We ran DFT (PBEsol) on Ga2STe2 (Imm2) (+1.5% (100) biaxial strain) and found that its theoretical minimum direct band gap is 1.346 eV.
When Sb6WO12 (R-3) is calculated with HSE06 hybrid DFT, the theoretical minimum direct band gap is 3.710 eV.